{"formula": "Cu4TlIn3Te8", "sg": "C2", "xc": "GGA-PBEsol", "energy of mixing ΔE_mix (reference states: CuInTe2 and CuTlTe2, both in space group I-42d) [meV atom⁻¹]": 0.617}